{"formula": "Na2GeBr2Cl2", "sg": "No. 65", "xc": "hybrid DFT (HSE06)", "computed smallest direct gap [eV]": 3.882}